{"formula": "[Cu(C2H6O7P2)(H2O)3] in water", "case": "square pyramidal, doublet, ligand bound by 2 phosphoryl O, protonated at alcohol O and phosphoryl O ×2; ligand, in any protonation state: 1-hydroxyethane-1,1-diphosphonate", "xc": "B3LYP-D4/C-PCM with no outer waters", "shortest bond length from Cu to the ligand's phosphoryl O [Å]": 1.948, "longest bond length from Cu to the ligand's phosphoryl O [Å]": 1.963, "shortest copper–water bond length [Å]": 2.021, "longest Cu–O(H2O) bond [Å]": 2.304}